DFT results

r2SCAN+rVV10 gives AlCl3 adsorbed on α-cristobalite SiO2(101) with 4.9 Si-CH3 per nm² (coverage 0.61 per nm², intact) a min. d(Al–O), adsorbate Al to surface O of 1.93 Å and a largest Al-Cl bond length change upon adsorption of 0.055 Å.
LAK on r2SCAN geometries predicts that an In atom (bonded to 5 O at 2.05 to 2.60 Å) in low-density amorphous InGaZnO4 (4.75 g/cm³) (defect-free, melt-quenched sample 7) (remark: such values missed their lab check, which had only other elements; a learned potential made the glass) has an indium-115 quadrupolar coupling C_Q of -138 MHz.
r²SCAN gives an O vacancy in the near-interface region of crystalline monoclinic HfO2(001) on amorphous SiO2 (0.5 Å from interface 2 in m-HfO2) (remark: one site in one model; the same calculation in HSE06 missed its lab check) a Fermi level above the monoclinic HfO2 VBM at which charge states 0 and -1 have equal formation energy of 4.37 eV.
HSE06 gives Cd on Zr's site in ZrO2 (Pca21) (remark: the host's gap may be too narrow) a transition level (0/-2) above E_v of 1.21 eV and a transition level (0/-2) below E_c of 4.32 eV.
transition-state theory on r2SCAN+rVV10 gives the reaction MoO2Br2 → MoO2Br* + Br* at a full inhibitor layer of bis(dimethylamino)dimethylsilane (bound by SiMe2(NMe2)2 → SiC4H12N* + C2H6N*; 1.1 per nm²) on bare TiN(100) slab (lateral cell area 1.78 nm², under 10 Pa of gas) (remark: not checked against measurements; from a constrained structure, not a true saddle; with estimated vibrations) a k_B T² d ln k/dT for the reaction from the adsorbed state at 400 °C of 0.40 eV, a log10(ν / s⁻¹) of the reaction out of the adsorbed state at 400 °C of 13.2, a common logarithm of the forward reaction rate coefficient (per second, from the adsorbed state) at 400 °C of 10.2, a base-10 logarithm of the reverse rate coefficient in s⁻¹ at 400 °C of 7.9 and a log10(forward TOF / s⁻¹) at 400 °C, without the back reaction of 4.1.
transition-state theory on optB88-vdW//r2SCAN+rVV10 predicts that dimethylbis(methylcyclopentadienyl)hafnium adsorbed on amorphous TiO2 with 4.1 OH per nm² (1.46 nm² cell, gas at 10 Pa) (remark: not checked against measurements; one patch of a glass that a learned potential made) has a log10 θ_eq of the intact molecule at 250 °C, neglecting reactions of -1.4.
RPBE predicts that tetragonal Cu2SrSi2 (I4/mmm, #139) (remark: not checked against measurements) has a ρ₀λ product along a (constant mean free path approximation) of 14.7 ×10⁻¹⁶ Ω m², a c-axis ρ₀λ figure of merit in the constant-mean-free-path approximation of 10.4 ×10⁻¹⁶ Ω m² and an orientation-averaged ρ₀λ figure of merit in the constant-mean-free-path approximation of 12.9 ×10⁻¹⁶ Ω m².
r2SCAN+rVV10 gives a pseudomorphic Mo overlayer on Ru(0001) at 1 ML coverage (remark: the added element's arrangement is assumed) a surface d-band centre of Mo, referenced to the Fermi energy of 0.00 eV.
ωB97X-D3(BJ) gives the transition state for gas-phase addition of N2H4 to MoOCl4 to form Mo(NH2NH)(OH)Cl4 (along the singlet reaction coordinate) an abs(ν_imag) of 1665 cm-1 and an overall charge on the first reactant's atoms by Hirshfeld (stockholder) partitioning of -0.42 e.
r2SCAN with HSE06 band edges gives the potassium interstitial in zircon (ZrSiO4) (remark: a lower state may be missing; the carriers may be the host's own; the host's gap may be too narrow; the carriers probably lie mostly on the host's atoms) a donor level (+1/0) above E_v of 5.15 eV and a donor level (+1/0) below E_c of 1.30 eV.
LDA + Landauer transport predicts that Co at the Σ5 (210)[001] symmetric tilt grain boundary in fcc Rh (substituting for Rh, 6.19 solute atoms per nm²) (remark: the same calculation in r2SCAN missed its lab check on pure metals' clean boundaries; what a magnetic solute adds depends strongly on the functional; may not be converged) has a spin-up specific resistance of 0.918 fΩ m² and a RA_↓ of 0.909 fΩ m².
PBEsol on r2SCAN geometries gives Cu interstitial in a-LaAlO3 (charge state -1, E_F at midgap, averaged over the lowest-energy site of each cell) (remark: not checked against measurements; a learned potential made the glass) a solution energy referenced to bulk Cu of 3.08 eV and an insertion energy relative to an isolated Cu atom of -1.00 eV.
CCSD(T)//ωB97X-D3(BJ) predicts that gaseous AlH2(OSiH3) (name: dihydrido(siloxo)aluminium) (remark: not checked against measurements) has a VIE of 10.91 eV, an adiabatic ionization potential of 10.44 eV, an adiabatic electron affinity EA_ad of 0.34 eV and a vertical detachment energy of the anion of 1.21 eV.
rev-vdW-DF2//r2SCAN+rVV10 predicts that the reaction InH2* + F* + H2(g) → InH3* + HF(g) at a top In atom (originally bonded to 6 F) on (01-12) surface of InF3 (1.17 nm² surface cell) (remark: not checked against measurements; a state may be metastable) has a reaction energy of the ligand uptake step of 0.93 eV.
PBE0-D3(BJ)//ωB97X-D3(BJ) predicts that gaseous IrOCl4⁻ (triplet, anion of: tetrachlorooxoiridium) (remark: the singlet is spin-contaminated, so the true gap is probably about twice this) has an E_el(S = 0) − E_el(S = 1) of 0.28 eV.
r2SCAN+rVV10 predicts that a free-standing (101) film of 12 cation layers cut from polar orthorhombic (Pca21) HfO2 (polar axis c, with 1 × (OH⁻ added on the positive face and H⁺ added on the negative face) per 36 Å² cell) (remark: not checked against measurements) has a layer-averaged cation Bader charge (cation layer 1, numbered from the positive face of the polarisation) of 2.60 e, a layer-averaged cation Bader charge (cation layer 2, numbered from the positive face of the polarisation) of 2.65 e, a layer-averaged cation Bader charge (cation layer 3, numbered from the positive face of the polarisation) of 2.67 e, a layer-averaged cation Bader charge (cation layer 4, numbered from the positive face of the polarisation) of 2.66 e, a layer-averaged cation Bader charge (cation layer 5, numbered from the positive face of the polarisation) of 2.66 e and a layer-averaged cation Bader charge (cation layer 6, numbered from the positive face of the polarisation) of 2.66 e.